Relaxed structures from a DFT study of a free-standing 1.56 nm diameter [2-1-10] nanowire of TaN (P-6m2); 52 atoms per repeat

They can include metastable forms, forms that only their symmetry keeps from distorting, and reference structures, such as a clean host or a free molecule. Many lattices were held, and may come from another functional.

A wire (26 N and 26 Ta atoms), relaxed in PBEsol:
52
Lattice="2.9372 0 0 0 25.9 0 0 -12.95 22.4301" pbc="T F F"
N 1.469 5.017 4.468
N 1.469 7.933 4.468
Ta 0 6.475 5.02
Ta 0 3.652 5.157
Ta 0 9.298 5.157
N 0 2.302 6.782
N 0 5.059 6.773
N 0 7.891 6.773
N 0 10.648 6.782
Ta 1.469 0.801 7.534
Ta 1.469 12.149 7.534
Ta 1.469 3.638 7.635
Ta 1.469 6.475 7.606
Ta 1.469 9.312 7.635
N 1.469 -0.37 9.029
N 1.469 13.32 9.029
N 1.469 2.194 9.293
N 1.469 5.053 9.304
N 1.469 7.897 9.304
N 1.469 10.756 9.293
Ta 0 0.64 10.117
Ta 0 3.593 10.136
Ta 0 6.475 10.126
Ta 0 9.357 10.136
Ta 0 12.31 10.117
N 0 -0.384 11.835
N 0 2.205 11.827
N 0 5.046 11.806
N 0 7.904 11.806
N 0 10.745 11.826
N 0 13.334 11.835
Ta 1.469 3.603 12.638
Ta 1.469 6.475 12.636
Ta 1.469 9.347 12.637
Ta 1.469 0.685 12.719
Ta 1.469 12.265 12.719
N 1.469 2.211 14.345
N 1.469 5.066 14.309
N 1.469 7.884 14.309
N 1.469 10.739 14.345
Ta 0 3.658 15.146
Ta 0 9.291 15.146
Ta 0 6.475 15.166
Ta 0 0.891 15.364
Ta 0 12.059 15.364
N 0 2.329 16.825
N 0 5.063 16.849
N 0 7.887 16.849
N 0 10.621 16.825
Ta 1.469 3.579 17.586
Ta 1.469 9.371 17.586
Ta 1.469 6.475 17.678

A wire (26 N and 26 Ta atoms), relaxed in r2SCAN:
52
Lattice="2.9372 0 0 0 25.9 0 0 -12.95 22.4301" pbc="T F F"
N 1.469 5.016 4.42
N 1.469 7.935 4.419
Ta 0 6.475 4.984
Ta 0 3.638 5.124
Ta 0 9.312 5.124
N 0 2.28 6.741
N 0 5.05 6.748
N 0 7.9 6.748
N 0 10.67 6.742
Ta 1.469 0.749 7.503
Ta 1.469 12.201 7.502
Ta 1.469 3.615 7.615
Ta 1.469 6.475 7.588
Ta 1.469 9.335 7.615
N 1.469 -0.406 9.005
N 1.468 13.356 9.005
N 1.469 2.165 9.284
N 1.469 5.043 9.293
N 1.469 7.906 9.293
N 1.469 10.785 9.285
Ta 0 0.598 10.115
Ta 0 3.574 10.131
Ta 0 6.475 10.122
Ta 0 9.375 10.131
Ta 0 12.351 10.115
N 0 -0.418 11.836
N 0 2.18 11.831
N 0 5.037 11.812
N 0 7.913 11.812
N 0 10.77 11.832
N 0 13.368 11.836
Ta 1.469 3.584 12.646
Ta 1.469 6.475 12.647
Ta 1.469 9.366 12.646
Ta 1.469 0.641 12.731
Ta 1.468 12.309 12.731
N 1.469 5.056 14.331
N 1.469 7.893 14.331
N 1.469 2.182 14.362
N 1.469 10.768 14.362
Ta 0 3.638 15.169
Ta 0 6.475 15.192
Ta 0 9.312 15.168
Ta 0 0.854 15.398
Ta 0 12.096 15.398
N 0 2.302 16.863
N 0 5.053 16.885
N 0 7.897 16.885
N 0 10.647 16.863
Ta 1.469 3.554 17.62
Ta 1.469 9.396 17.62
Ta 1.469 6.475 17.721

A wire (26 N and 26 Ta atoms, net moment 5.2 μB), relaxed in r2SCAN:
52
Lattice="2.9372 0 0 0 25.9 0 0 -12.95 22.4301" pbc="T F F"
N 1.469 5.014 4.411
N 1.469 7.938 4.411
Ta 0 6.475 4.987
Ta 0 3.649 5.116
Ta 0 9.301 5.116
N 0 2.271 6.75
N 0 5.051 6.745
N 0 7.899 6.744
N 0 10.679 6.75
Ta 1.469 0.763 7.504
Ta 1.468 12.187 7.504
Ta 1.469 3.613 7.61
Ta 1.469 6.475 7.587
Ta 1.469 9.337 7.61
N 1.469 -0.407 9.004
N 1.468 13.357 9.004
N 1.469 2.16 9.287
N 1.469 5.044 9.292
N 1.469 7.906 9.291
N 1.468 10.79 9.287
Ta 0 0.589 10.113
Ta 0 3.573 10.132
Ta 0 6.475 10.121
Ta 0 9.377 10.132
Ta 0 12.361 10.112
N 0 -0.414 11.831
N 0 2.179 11.838
N 0 5.038 11.81
N 0 7.911 11.81
N 0 10.771 11.838
N 2.937 13.363 11.829
Ta 1.469 3.586 12.648
Ta 1.469 6.475 12.646
Ta 1.469 9.363 12.648
Ta 1.469 0.646 12.74
Ta 1.468 12.304 12.741
N 1.469 5.061 14.334
N 1.469 7.889 14.333
N 1.469 2.186 14.368
N 1.469 10.761 14.368
Ta 0 3.636 15.169
Ta 0 6.475 15.193
Ta 0 9.314 15.169
Ta 0 0.833 15.391
Ta 0 12.119 15.391
N 0 2.306 16.858
N 0 5.048 16.898
N 0 7.903 16.896
N 0 10.642 16.855
Ta 1.469 3.548 17.614
Ta 1.469 9.401 17.62
Ta 1.469 6.476 17.725
